{"compound": "Nb₃B₂", "space_group": "#127", "system": "using the V₃B₂ cell parameters", "method": "GGA-PBEsol", "resistivity from phonons at 300 K (in the basal plane) [μΩ cm]": 6.484, "resistivity from phonons at 300 K (along c) [μΩ cm]": 3.907, "electron-phonon coupling constant λ": 0.218, "electrons' mean free path at 300 K [nm]": 21.30}